Simulation summary

Task: estimate the r2SCAN+rVV10 result for BaUS<sub>3</sub> (Imma).
Answer: net magnetic moment 0.40 μB/atom

Task: estimate the r2SCAN+U+rVV10 result for RbBiCrI<sub>6</sub> (C2).
Answer: net magnetic moment 0.00 μB/atom

Q: What does r2SCAN give for CrNi<sub>2</sub>Pd (P4/mmm)?
A: The net magnetic moment is 0.18 μB/atom.

Q: What does r2SCAN give for Ti3Cr2Ga6 (Pmmn)?
A: The net magnetic moment is 0.00 μB/atom.

Task: estimate the r2SCAN result for K<sub>2</sub>EuTa<sub>2</sub>O<sub>7</sub> (I4/mmm).
Answer: net magnetic moment 0.00 μB/atom

Q: What does r2SCAN give for V<sub>2</sub>CrPd (P4/mmm)?
A: The net magnetic moment is 0.47 μB/atom.

Task: estimate the r2SCAN result for Ru<sub>2</sub>MnGe (P4/mmm).
Answer: net magnetic moment 0.78 μB/atom

Q: What does r2SCAN give for Mn2CoNi2PtAl2 (P-4m2)?
A: The net magnetic moment is 1.28 μB/atom.

Q: What does r2SCAN give for La2Fe3B5 (C2)?
A: The net magnetic moment is 0.00 μB/atom.

Task: estimate the r2SCAN+rVV10 result for Na<sub>3</sub>SrEu<sub>2</sub>BiSb<sub>2</sub> (Amm2).
Answer: net magnetic moment 0.00 μB/atom

Q: What does r2SCAN+U+rVV10 give for SrCo<sub>2</sub>Cl<sub>6</sub> (C2/c)?
A: The net magnetic moment is 0.00 μB/atom.

Task: estimate the r2SCAN result for Cs<sub>2</sub>PuTa<sub>3</sub>O<sub>12</sub> (R-3m).
Answer: net magnetic moment 0.00 μB/atom

Task: estimate the r2SCAN result for kappa-phase Zr<sub>9</sub>Mo<sub>4</sub>Fe.
Answer: net magnetic moment 0.08 μB/atom

Task: estimate the r2SCAN result for V<sub>12</sub>Sn<sub>3</sub>Bi (Pmmm).
Answer: net magnetic moment 0.00 μB/atom

Task: estimate the r2SCAN+U result for AcGaNpO<sub>6</sub> (P312).
Answer: net magnetic moment 0.11 μB/atom

Q: What does r2SCAN+rVV10 give for Ag₃OsI₂Br₆ (C2/m, no. 12)?
A: The net magnetic moment is 0.00 μB/atom.

Task: estimate the r2SCAN+rVV10 result for Tl<sub>3</sub>CaPu<sub>2</sub>S<sub>6</sub> (C2/m).
Answer: net magnetic moment 0.00 μB/atom

Task: estimate the r2SCAN result for Eu2TiSbO7 (Ima2).
Answer: net magnetic moment 1.18 μB/atom

Q: What does r2SCAN+rVV10 give for Tl<sub>4</sub>Ru<sub>2</sub>OCl<sub>10</sub> (I4/mmm)?
A: The net magnetic moment is 0.00 μB/atom.

Task: estimate the r2SCAN result for BaPu(AsO<sub>4</sub>)<sub>2</sub> (C2/m).
Answer: net magnetic moment 0.33 μB/atom

Q: What does r2SCAN+rVV10 give for Tl3Ac2NpSe6 (C2/m)?
A: The net magnetic moment is 0.00 μB/atom.

Task: estimate the r2SCAN+U result for Co(SO<sub>4</sub>)<sub>2</sub> (P1).
Answer: net magnetic moment 0.21 μB/atom

Task: estimate the r2SCAN+U result for CoPa4O10 (I4/m).
Answer: net magnetic moment 0.07 μB/atom

Q: What does r2SCAN give for Fe<sub>3</sub>Ni<sub>4</sub>Pd (Pmma)?
A: The net magnetic moment is 1.50 μB/atom.

Q: What does r2SCAN give for Ce<sub>2</sub>GeNbN<sub>5</sub> (Cmc2<sub>1</sub>)?
A: The net magnetic moment is 0.00 μB/atom.

Task: estimate the r2SCAN result for Fe<sub>5</sub>Pd<sub>6</sub>Cu (Immm).
Answer: net magnetic moment 1.50 μB/atom

Q: What does r2SCAN give for RaCe<sub>2</sub>EuO<sub>6</sub> (Pmc2<sub>1</sub>)?
A: The net magnetic moment is 0.70 μB/atom.

Q: What does r2SCAN give for LaGdCu<sub>2</sub>O<sub>2</sub>Se<sub>2</sub> (P4mm)?
A: The net magnetic moment is 0.00 μB/atom.

Task: estimate the r2SCAN+U+rVV10 result for K<sub>2</sub>SrMnBr<sub>6</sub> (P2<sub>1</sub>/c).
Answer: net magnetic moment 0.00 μB/atom

Q: What does r2SCAN give for Sc<sub>3</sub>CuSi<sub>2</sub> (Pnma)?
A: The net magnetic moment is 0.00 μB/atom.

Task: estimate the r2SCAN result for RbTlRhF₆ (P312, no. 149).
Answer: net magnetic moment 0.00 μB/atom

Task: estimate the r2SCAN result for MoFeB (Cmcm).
Answer: net magnetic moment 0.00 μB/atom